{"formula": "VGaO3", "sg": "R3c", "xc": "HSE06 hybrid DFT", "largest spin moment on one atom [μB]": 1.878}
{"formula": "In₃GaAs₃Bi", "sg": "P4/mmm", "xc": "BEEF-vdW", "volume [Å³/atom]": 26.2}